{"formula": "Cs2N5(N3)", "sg": "Imm2", "xc": "hybrid DFT (HSE06)", "average volume per atom [Å³/atom]": 20.4}